Simulation summary

At the r²SCAN+rVV10 (on a learned potential's structures, which DFT didn't relax again where its forces were small, with any size correction from that potential's own relaxations) level, AgCl (space group P6_3/mmc) (ion: Ag, by: vacancy, directions: 1) shows an Ag vacancy migration barrier of 0.12 eV.